{"formula": "2-cation-layer free-standing (0001) slab of hexagonal wurtzite AlN (P63mc)", "case": "2×2 cell, with 1 × (N³⁻ added on the positive face and N³⁻ taken off on the negative face) per 33 Å² cell, faces named by its polarization as cut", "xc": "PBEsol on r2SCAN+rVV10 geometries", "remark": "not checked against measurements; unsure, as the film's gap is nearly or fully closed in r2SCAN+rVV10; the film left that phase as it relaxed, and what it became depends on the search; the phase may yet survive in DFT", "surface excess energy per unit area relative to the parent crystal, averaged over both sides [J/m^2]": 3.065, "energy referenced to the bulk hexagonal wurtzite (P63mc) crystal [meV per cation]": 1593.8, "electron potential energy in vacuum outside the positive polar surface minus that outside the negative one [eV]": 0.41}